Simulation summary

crystal  symmetry  theory  modulus of elasticity in shear [GPa]  E [GPa]
Ti21Mo7N30  P-31m, trigonal  DFT-r2SCAN  174  430